Task: estimate the GGA-PBEsol result for cubic AuRh3 (No. 221) (using the Pt3Au cell parameters) (remark: without LO-TO splitting).
Answer: highest-frequency Γ mode without LO–TO splitting 173 1/cm